Computed values

At the a mean-field microkinetic model on RPBE//rev-vdW-DF2 (worse than guessing on published processes) level, two-step (AB) thermal ALD of Rh on single-crystal Rh(211), A = Rh(CH2CHCH2)3, B = O3 (doses: 10 Pa for 2 s then 100 Pa for 10 s, with 5 s purges) (remark: this model missed its lab check; every site acts as a step edge in the model; the precursor already loosens a ligand as it lands; the model has no sink for the precursor's carbon, so any that stays limits growth; saturation is unsure, as dense layers rebuild the surface; no growth of Rh, with solid RhO2 favoured; that may be false, as this functional puts deposition too far uphill; may be a numerical spike; a gap in growth may be false, as a full layer can jam in the model) shows a net GPC (Rh, 200 °C) of 0.00 atoms/nm².